Simulation summary

At the r²SCAN+rVV10//rev-vdW-DF2 level, H loss from cyclo[C(CH₃)CH₂CH₂CH₂CH₂]* to the surface, giving cyclo[C(CH₃)CH₂CH₂CH₂CH]* + H*, on Ir(100) (remark: the same calculation in rev-vdW-DF2 missed its lab check) shows an activation barrier relative to the adsorbed reactant of 0.21 eV.

According to optB88-vdW//rev-vdW-DF2, elimination of one N(CH₃)₂ ligand from surface-bound Mo((CH₃)₃CN)2(N(CH₃)₂)2, leaving Mo((CH₃)₃CN)2(N(CH₃)₂)* and N(CH₃)₂* on Mo(321) with a 7.8 O/nm² precoverage (1.67 nm² surface supercell) (remark: the same calculation in rev-vdW-DF2 missed its lab check on clean surfaces' barriers; the layer rearranges into a higher form than its reference, and a lower one may exist; it may split as it lands) has an activation barrier relative to the adsorbed reactant of 0.58 eV.

At the optB88-vdW//rev-vdW-DF2 level, the reaction RhF6* → RhF5* + F* on Rh(111) precovered with 11.9 Al per nm² (1.01 nm² cell) (remark: the same calculation in rev-vdW-DF2 missed its lab check on clean surfaces' barriers; it may split as it lands; the search may have missed a lower arrangement of the layer; further bonds break past the saddle) shows an activation barrier relative to the adsorbed reactant of 0.04 eV.

According to r²SCAN+rVV10//rev-vdW-DF2, the reaction Ru(dmbd)(CO)3* → Ru(CO)3* + dmbd* on Ru(10-15) precovered with 5.9 O per nm² (1.69 nm² cell, dmbd: 2,3-dimethylbutadiene) (remark: the same calculation in rev-vdW-DF2 missed its lab check on clean surfaces' barriers; the layer rearranges into a higher form than its reference, and a lower one may exist; the search may have missed a lower arrangement of the layer; a lower path, on which other bonds change too, may exist; DFT didn't follow the whole path) has an activation barrier relative to the adsorbed reactant of 1.34 eV and a saddle-point energy with respect to the gaseous reactant of -2.51 eV.